Calculated properties

DFT-r2SCAN run on Ni4SnSi3 (Pm) finished: mass per unit volume = 6.93 g cm⁻³, signed distance to the hull of all other phases (positive above) = 103 meV/atom, E_coh = 4.82 eV atom⁻¹, density of states at the Fermi energy = 0.27 per eV per atom
DFT-r2SCAN run on W2BeB2 (P4/mbm) finished: magnetization M = 0.00 Bohr magnetons per atom
r²SCAN+rVV10 run on orthorhombic CuY2KS4 (Cmcm, #63) finished: mass per unit volume = 3.79 g cm⁻³, signed distance to the hull of all other phases (positive above) = -23 meV/atom, E_coh = 5.20 eV atom⁻¹
r²SCAN+rVV10 run on trigonal Pm4CaS4 (P3m1, #156) finished: volume = 25.1 Å^3/atom
DFT-r2SCAN run on FeVN2 (P63/mmc) finished: largest atom-resolved magnetic moment = 3.36 Bohr magnetons, magnetization = 1.31 T
HSEsol run on hexagonal NbKSe2 (P63/mmc, #194) finished: calculated electronic band gap = 1.20 eV
DFT-r2SCAN run on CaBi2F8 (I4/mmm) finished: formation energy = -2.99 eV atom⁻¹
DFT-r2SCAN run on cubic Cu3CaGe4O12 (Im-3, #204) finished: mass per unit volume = 6.30 g cm⁻³, signed distance to the hull of all other phases (positive above) = 42 meV/atom, E_coh = 4.81 eV atom⁻¹
r²SCAN+rVV10 run on triclinic Cs2(ClO4)2·H2O (P1, #1) finished: magnetization M = 0.00 Bohr magnetons per atom
r²SCAN+U run on monoclinic Cr2F7 (C2/c, #15) finished: magnetization M = 0.00 Bohr magnetons per atom
DFT-r2SCAN run on tetragonal MnPbLi2S4 (I-42m, #121) finished: mass per unit volume = 4.02 g cm⁻³, E_coh = 3.51 eV atom⁻¹, density of states at the Fermi energy = 0.243 per eV per atom
DFT-r2SCAN run on K2BaGeS4 (C2), no spin finished: mass per unit volume = 3.12 g cm⁻³, E_coh = 3.84 eV atom⁻¹
DFT-HSE06 run on PtGa2Te4 (P-3m1) finished: calculated electronic band gap = 0.88 eV
DFT-HSE06 run on Cs2GaF5 (P4/mmm) finished: formation energy = -2.92 eV atom⁻¹
DFT-PBE run on orthorhombic ReVB3 (Cmcm, #63) finished: mass per unit volume = 10.20 g cm⁻³, signed distance to the hull of all other phases (positive above) = 107 meV/atom, E_coh = 6.89 eV atom⁻¹, density of states at the Fermi energy = 0.43 per eV per atom
DFT-r2SCAN run on rhombohedral EuCaAs (R3m, #160) finished: mass per unit volume = 4.10 g cm⁻³, signed distance to the hull of all other phases (positive above) = 123 meV/atom, E_coh = 3.42 eV atom⁻¹, density of states at the Fermi energy = 0.45 per eV per atom